{"formula": "W", "sg": "Pm-3n", "case": "I trapped at a vacancy, the lowest of the inequivalent W sites, I next to 14 W", "xc": "r2SCAN", "lowest of the three local vibrational mode energies of I (host atoms fixed) [meV]": 11, "I LVM energy (middle of 3 modes, fixed host) [meV]": 11, "highest I vibrational frequency ħω in the rigid-lattice approximation [meV]": 29}
{"formula": "Ni2Al3", "sg": "P-3m1", "case": "I migration by the interstitial mechanism, at rest I takes a site of Al and pushes that atom out, at the highest saddle for diffusion in three dimensions, I next to 6 Ni and 8 Al", "xc": "r2SCAN", "lower vibrational energy ħω of I perpendicular to the migration path (host atoms fixed) [meV]": 15, "higher vibrational energy ħω of I perpendicular to the migration path (host atoms fixed) [meV]": 20}